## a-SiO2 of ordinary density, built by bond switching, containing one interstitial Cu atom, charge 0, mean over cells' lowest sites
DFT (r2SCAN) results
remark: this method missed its lab check; the glass is a bond-switching model
d_NN of Cu: 2.22 Å

## an extra Cu atom in organosilicate glass (SiCOH) with two methyl groups to three Si, charge 0, mean over cells' lowest sites
DFT (r2SCAN) results
remark: this method missed its lab check; the glass is a bond-switching model
d_NN of Cu: 1.67 Å

## interstitial Cu in fluorinated silica glass (SiOF) containing 7% F, charge +1, mean over cells' lowest sites
DFT (r2SCAN) results
remark: this method missed its lab check; the glass is a bond-switching model
d_NN of Cu: 1.89 Å

## Cu_i in amorphous CaMgSi2O6, charge -1, mean over cells' lowest sites
DFT (r2SCAN) results
remark: this method missed its lab check; a learned potential made the glass
d_NN of Cu: 1.91 Å

## W (Im-3m), Cu_W at the 71° mixed 1/2⟨111⟩ dislocation, Burgers vector 1/2⟨111⟩, line along ⟨111⟩, glide plane (110), one defect per 8.2 Å of line
DFT-PBEsol results
nearest-neighbor distance of Cu at the dislocation core: 2.46 Å
Löwdin charge on Cu at the dislocation core: 0.66 e
core-centre distance of the minimum-energy site: 1.3 Å
percentage excess in Voronoi volume at its preferred site in the pristine core: -3.1 %

## Mo (Im-3m), substitutional Cu (Mo site) at the 1/2⟨111⟩ dislocation of screw character, Burgers vector 1/2⟨111⟩, line along ⟨111⟩, one defect per 8.1 Å of line
DFT-PBEsol results
nearest-neighbor distance of Cu at the dislocation core: 2.62 Å
Löwdin charge on Cu at the dislocation core: 0.58 e
core-centre distance of the minimum-energy site: 1.6 Å
percentage excess in Voronoi volume at its preferred site in the pristine core: 3.3 %

## a-SiO2 with one OH per six Si and one extra Cu atom, charge 0, mean over cells' lowest sites
DFT (r2SCAN) results
remark: this method missed its lab check; the glass is a bond-switching model
d_NN of Cu: 1.49 Å